DFT results

## monoclinic zirconium oxide in P21/c, no. 14, Ta on the Zr site paired with Ca on the Zr site (Ta_Zr–Ca_Zr), charge 0, spin 1/2, about C1 symmetry, nucleus: Zr with 7 O at 2.04 to 2.27 Å, 2.13 Å from the atom with the most spin
r²SCAN on HSE06 geometries results
remark: this charge is never the stable one; the isotropic part is numerically unsure by about 3 MHz; the isotropic part lacks core polarization; in a test radical the isotropic part was over 25% off the all-electron value
⁹¹Zr isotropic hyperfine coupling constant: 11.3 MHz

## zircon (ZrSiO4), H interstitial paired with Y on the Zr site (H_i–Y_Zr), charge -1, spin 1/2, about C1 symmetry, nucleus: Zr with 8 O at 2.16 to 2.35 Å and 1 H at 2.55 Å, with the most spin
HSE06 results
remark: hardly checked against measurements for such a metal; this charge is never the stable one; much of the isotropic part may be the PAW potential's error; the isotropic part is numerically unsure by about 3 MHz; the orbital term is left out, and may be large; the isotropic part lacks core polarization
⁹¹Zr isotropic hyperfine coupling constant: 160 MHz

## HfZrO4 in Pc, Al on Hf's site next to W on Hf's site, polar orthorhombic phase, Hf and Zr in alternate (001) planes, charge -1, spin 1, about C1 symmetry, nucleus: Zr with 7 O at 2.09 to 2.29 Å, 3.38 Å from the atom with the most spin
HSE06 results
remark: hardly checked against measurements for such a metal; the isotropic part is numerically unsure by about 3 MHz; the isotropic part lacks core polarization
⁹¹Zr isotropic hyperfine coupling constant: -6.50 MHz

## wurtzite aluminum nitride, Zr on the Al site (Zr_Al), charge -1, spin 1, about C3v symmetry, nucleus: Zr with 5 N at 2.14 to 2.66 Å, part of the defect and with the most spin
DD-PBE0 on HSE06 geometries results
remark: hardly checked against measurements for such a metal; much of the isotropic part may be the PAW potential's error; the isotropic part is numerically unsure by about 3 MHz; the orbital term is left out, and may be large; the isotropic part lacks core polarization
⁹¹Zr isotropic hyperfine coupling constant: 85.1 MHz

## sapphire (aluminium oxide), Zr on the Al site paired with C on the Al site (Zr_Al–C_Al), charge -1, spin 1/2, about C1 symmetry, nucleus: Zr with 7 O at 1.91 to 2.82 Å and 1 C at 2.24 Å, part of the defect, 2.24 Å from the atom with the most spin
r²SCAN on HSE06 geometries results
remark: this charge is never the stable one; the isotropic part is numerically unsure by about 3 MHz; the isotropic part lacks core polarization; in a test radical the isotropic part was over 25% off the all-electron value
⁹¹Zr isotropic hyperfine coupling constant: -17.1 MHz

## hexagonal lanthanum(III) oxide in P-3m1, no. 164, H interstitial paired with Zr on the La site (H_i–Zr_La), charge +1, spin 1/2, about C1 symmetry, nucleus: Zr with 5 O at 2.05 to 2.22 Å and 1 H at 2.42 Å, part of the defect, 2.42 Å from the atom with the most spin
DD-PBE0 on HSE06 geometries results
remark: hardly checked against measurements for such a metal; this charge is never the stable one; much of the isotropic part may be the PAW potential's error; the isotropic part is numerically unsure by about 3 MHz; the orbital term is left out, and may be large; the isotropic part lacks core polarization
⁹¹Zr isotropic hyperfine coupling constant: -184 MHz